Q: What does optB88-vdW give for La2CuO4 (Cmce)?
A: The DOS near E_F (about ±0.4 eV) is 0.142 states/eV per atom.

Q: What does r²SCAN+D3(BJ) give for a neutral vacancy on the barium sublattice (13-fold site) in tetragonal Ba-Sr-Mg compound Ba₂SrMg (P4mm, No. 99) (32-atom simulation cell)?
A: The DOS near E_F (about ±0.4 eV) is 1.313 states/eV per atom.

Task: estimate the HSE06 hybrid DFT result for a neutral gold-on-calcium antisite defect in monoclinic Ca-Pd-Au compound CaPdAu (C2/m, No. 12) (36-atom simulation cell).
Answer: DOS near E_F (about ±0.4 eV) 0.279 states/eV per atom

Q: What does DFT (PBEsol) give for a substitutional vanadium impurity at the tantalum site in MAX-phase Ta₂GaC (substituted fraction x = 1/16)?
A: The DOS near E_F (about ±0.4 eV) is 0.374 states/eV per atom.

Q: What does r²SCAN-L give for monoclinic magnesium aluminum germanide (Mg₄Al₇Ge) (C2, No. 5) (two widely spaced dopants)?
A: The DOS near E_F (about ±0.4 eV) is 0.422 states/eV per atom.

Task: estimate the HSEsol result for monoclinic barium scandium phosphide (Ba₂ScP₂) (C2/c, No. 15).
Answer: DOS near E_F (about ±0.4 eV) 0.506 states/eV per atom

Task: estimate the r²SCAN+SOC result for cubic Ta-Sn compound Ta₃Sn (Pm3̄n, No. 223).
Answer: DOS near E_F (about ±0.4 eV) 0.956 states/eV per atom

Q: What does DFT (PBEsol) give for a substitutional nitrogen impurity at the sulfur site in famatinite Cu₃SbS₄ (I4̄2m, No. 121) (25% N doping)?
A: The DOS near E_F (about ±0.4 eV) is 0.486 states/eV per atom.

Task: estimate the r²SCAN+rVV10 result for a substitutional indium impurity at the gallium site (next to 2 Ga and 1 Zn) in monoclinic Y-Zn-Ga compound Y₃Zn₂Ga₄ (C2/m, No. 12) (substituted fraction x = 1/12).
Answer: DOS near E_F (about ±0.4 eV) 0.424 states/eV per atom

Q: What does rev-vdW-DF2 give for FeB-type TiSi (Pnma)?
A: The DOS near E_F (about ±0.4 eV) is 0.417 states/eV per atom.

Q: What does optB86b-vdW give for a neutral vacancy on the ruthenium sublattice in cubic Ru-Ir compound RuIr₇ (Fm3̄m, No. 225) (32-atom simulation cell)?
A: The DOS near E_F (about ±0.4 eV) is 0.937 states/eV per atom.

Task: estimate the HSE03 result for a neutral scandium-on-gallium antisite defect (site 2 of 3) in orthorhombic Sc-Pd-Ga compound Sc₄PdGa₃ (Pmm2, No. 25) (32-atom simulation cell).
Answer: DOS near E_F (about ±0.4 eV) 0.647 states/eV per atom

Q: What does optB88-vdW give for a substitutional lanthanum impurity at the vanadium site in L12 VPd₃ (substituted fraction x = 1/8)?
A: The DOS near E_F (about ±0.4 eV) is 0.954 states/eV per atom, the spin polarisation of the electronic states near the Fermi level is 69.06 % and the largest single-site spin moment (m_max) is 1.501 μ_B.

Q: What does HSE03 give for monoclinic Ag-Zn-In-Ga compound Ag₂Zn₂InGa (Pm, No. 6)?
A: The DOS near E_F (about ±0.4 eV) is 0.297 states/eV per atom and the ΔE_mix vs. P3m1 AgZnGa and P3m1 AgZnIn is 4.295 meV/atom.

Q: What does HSEsol give for a substitutional lutetium impurity at the manganese site in AlB2-type manganese diboride (substituted fraction x = 1/8)?
A: The DOS near E_F (about ±0.4 eV) is 0.139 states/eV per atom, the spin polarisation of the electronic states near the Fermi level is -0.88 %, the total spin magnetic moment of the cell is 2.633 μ_B and the largest single-site spin moment (m_max) is 3.819 μ_B.

Task: estimate the r²SCAN+SOC result for Zr2Si (P31m).
Answer: DOS near E_F (about ±0.4 eV) 0.735 states/eV per atom

Q: What does HSE06 hybrid DFT give for tetragonal hafnium titanium nitride (Hf₃Ti₄N₇) (I4mm, No. 107)?
A: The DOS near E_F (about ±0.4 eV) is 0.316 states/eV per atom.

Q: What does HSE06 hybrid DFT give for a neutral V-on-Ni antisite (site 1 of 3) in VNi7 (P-6m2) (24-atom cell)?
A: The DOS near E_F (about ±0.4 eV) is 0.604 states/eV per atom.

Q: What does vdW-DF-C09 give for a neutral sulfur-on-molybdenum antisite defect (site 1 of 2) in monoclinic vanadium molybdenum niobium sulfide (VMo₂NbS₈) (Cm, No. 8) (24-atom simulation cell)?
A: The DOS near E_F (about ±0.4 eV) is 0.470 states/eV per atom.

Task: estimate the SG4 result for Al substituting for Ge in BaAu3Ge (C2/m) (1 in 6).
Answer: DOS near E_F (about ±0.4 eV) 0.379 states/eV per atom

Task: estimate the HSE12s result for a neutral zinc-on-yttrium antisite defect in hexagonal Y-Ni-Zn compound YNi₂Zn₃ (P6/mmm, No. 191) (36-atom simulation cell).
Answer: DOS near E_F (about ±0.4 eV) 0.454 states/eV per atom

Q: What does r²SCAN+SOC give for a substitutional scandium impurity at the aluminum site in tetragonal Pt-Al compound Pt₃Al (P4/mbm, No. 127) (substituted fraction x = 1/8)?
A: The DOS near E_F (about ±0.4 eV) is 0.555 states/eV per atom.

Q: What does OFR2 give for a substitutional cadmium impurity at the gold site in tetragonal calcium palladium gold silicide (Ca₂Pd₃AuSi₄) (P4̄m2, No. 115) (substituted fraction x = 1/4)?
A: The DOS near E_F (about ±0.4 eV) is 0.454 states/eV per atom.

Q: What does DFT (PBEsol) give for InAlBAs3 (Pm)?
A: The DOS near E_F (about ±0.4 eV) is 0.064 states/eV per atom.